GeSi3O8 (space group C2/m); PBE; shortest Ge–neighbor distance in the first coordination shell 1.873 Å; longest center-to-vertex distance in the Ge coordination polyhedron 1.928 Å
In2AlP2As (space group P-3m1); PBEsol; electronic density of states near the Fermi level (within about 0.2 eV) 0.427 states/eV per atom
FK (space group Fm-3m), under 5 GPa pressure; rSCAN (remark: doubtful); hole conductivity effective mass (directional harmonic mean) 2.526 mₑ
HfReS₂Se₂ (space group P3m1), +1.5% (0001) biaxial strain; rev-vdW-DF2; electronic density of states near the Fermi level (within about 0.2 eV) 0.502 states/eV per atom; energy difference ΔE with respect to the unstrained lattice 5.979 meV atom⁻¹; mean in-plane stress (negative in compression) 3.164 GPa
Co₃Cu₂Pd (space group P3m1); r2SCAN; net magnetic moment μ 0.97 μB/atom
InSe, sheet, -1.5% biaxial strain in its plane; PBE+D3(BJ)+SOC; ionisation energy 5.98 eV
HfN₅Nb₂Zr₂ (space group I4mm); SevenNet-l3i5 (machine-learned potential); C44 73.71 GPa; polycrystalline Poisson's ratio ν (Hill average) 0.331; polycrystalline longitudinal elastic wave velocity vl 6.767 km s⁻¹; polycrystalline transverse sound velocity 3.400 km s⁻¹; Debye temperature derived from elastic moduli 500.6 K
Ag₂Cu₅Mn₃ (space group P4/mmm), +0.8% (001) biaxial strain; LDA; net magnetic moment μ 1.05 μB/atom
RuIrBr6 (space group P-31m); LDA (remark: doubtful); electronic density of states near the Fermi level (within about 0.2 eV) 0.276 states/eV per atom
Sb2SeTe2, sheet; HSEsol (remark: doubtful: the step to a band edge, which was taken from another method's bands, may not hold here); ionisation energy 5.80 eV
half-Heusler GePtTi, +0.5% (111) biaxial strain; HSE06; calculated band-gap energy 1.59 eV
TaWMo2Se8 (space group P-6m2), -1% biaxial strain in the (11-20) plane; GFN1-xTB (tight binding); electronic density of states near the Fermi level (within about 0.4 eV) 0.282 states/eV per atom
CuKO (space group F-43m); MACE-MPA-0 (machine-learned potential); enthalpy of formation -0.22 eV/atom
Hf₃Se₆Te₄V₂ (space group P3m1); PBE+D3(BJ); net magnetic moment μ 0.14 μB/atom
ordered Sn₀.₅Si₀.₅O₂ (space group F-43m); PBEsol (remark: without LO-TO splitting); maximum zone-center phonon frequency (no LO-TO splitting) 1080 cm⁻¹
BiSb3SeTe5, sheet; PBEsol (remark: doubtful); ionisation energy 5.06 eV